- zinc molybdenum oxide (ZnMoO₄) (C2/c, no. 15): PET-OMat-S (machine-learned potential) (remark: doubtful: the cell is unstable against strain in DFT) B0 73 GPa
- SrAu₂GeS₂Se₂ (C2, no. 5): PET-OMat-S (machine-learned potential) B0 22 GPa
- Al₅As₃Sb₂ (Imm2, no. 44): DFT (PBEsol) B0 63 GPa
- GaAlS₂Se (Cm, no. 8): HSE06 hybrid DFT B0 31 GPa
- Ge₂SSeTe₂ (P3m1, no. 156): rVV10 B0 35 GPa
- Mo6RhCu (Pm-3): MACE-MPA-0 (machine-learned potential) B0 281 GPa
- Pt₂AuZn₃ (P4/mmm, no. 123): HSE06 hybrid DFT B0 155 GPa
- Hg3ZnSeTe3 (Pmm2): PET-OMAD-S (machine-learned potential) B0 44 GPa
- TaW2VP4 (P-6m2): DFT (PBEsol) B0 228 GPa
- MgZr₂Zn (P4/mmm, no. 123): DFT (PBEsol) B0 88 GPa
- ScInSSe (R3m): PET-OMat-S (machine-learned potential) B0 35 GPa
- Ti₄S₅O (C2, no. 5): r2SCAN meta-GGA B0 86 GPa
- V₆PtGa (Pm3̄, no. 200): DFT (PBEsol) B0 214 GPa
- In₃Ga₂AlP₆ (P4̄m2, no. 115): DFT (PBEsol) B0 75 GPa
- TiNi₂ (Fd3̄m, no. 227): PET-OMat-S (machine-learned potential) B0 183 GPa
- VCo₃Se₄ (P4̄3m, no. 215): DFT (PBEsol) B0 61 GPa
- TaIrTiAl (F4̄3m, no. 216): MACE-MPA-0 (machine-learned potential) (remark: not the ground state) B0 220 GPa
- Zn₅Cu₃ (P4/mmm, no. 123): DFT (PBEsol) B0 124 GPa
- LaYGaSi (Amm2, no. 38): MACE-MPA-0 (machine-learned potential) B0 62 GPa
- InAl₅P₃N₃ (P3m1, no. 156): DFT (PBEsol) B0 111 GPa
- Zr2TiNiSi4 (Pm): PET-OMat-S (machine-learned potential) B0 132 GPa
- LaHfNi₂ (Amm2, no. 38): DFT (PBEsol) B0 91 GPa
- Ca₃AlGa₂Si₂TaO₁₄ (C2, no. 5): DFT (PBEsol) B0 108 GPa
- LaRuSn (P4/nmm, no. 129): HSE06 hybrid DFT B0 72 GPa
- BeCuGaS₃ (Cm, no. 8): SevenNet-0+D3(BJ) (machine-learned potential) B0 80 GPa
- Na₂Al₂OSe₃ (C2, no. 5): HISS B0 37 GPa
- Y₂Ti₂SiGe (Imma, no. 74): MACE-MPA-0 (machine-learned potential) B0 84 GPa
- Mg₂B (P3̄m1, no. 164): SevenNet-0 (machine-learned potential) B0 81 GPa
- In₃Ga₂Al₂P₇ (R3m, no. 160): PET-OMAD-S+D3(BJ) (machine-learned potential) B0 78 GPa
- Mg2SCl2 (R-3m): DFT-LDA B0 42 GPa
- Fr₂Na₃Cl₅ (C2/m, no. 12): PET-MAD-S 1.6 (machine-learned potential) B0 19 GPa
- CaNiCuSi (P6₃mc, no. 186): PET-OMat-S (machine-learned potential) B0 76 GPa